First-principles data

rhombohedral ScC₃O₆H₃ (space group R3m) was studied in DD-RSH-CAM, where its computed direct band gap equals 7.563 eV.
Within PET-OMat-S (machine-learned potential), orthorhombic La₂RuGe (space group Amm2) is found to have a volume of 25.6 Å^3/atom.
Within PET-OMat-S (machine-learned potential), tetragonal Mg₅PdAl (space group P4/mmm) is found to have a volume of 20.7 Å^3/atom.
Within PBEsol, orthorhombic Hf₆Nb₂MoIn₃ (space group Cmmm) is found to have a N(E) within ~0.4 eV of E_F of 0.808 states/eV per atom, a Hill-averaged shear modulus G_H of 56.32 GPa, an isotropic Young's modulus in the Voigt–Reuss–Hill (VRH) scheme of 146.7 GPa, a polycrystalline Poisson's ratio ν (Hill average) of 0.302, an aggregate compressional wave velocity V_P of 4.111 km/s and a shear sound speed (polycrystalline) of 2.189 km/s.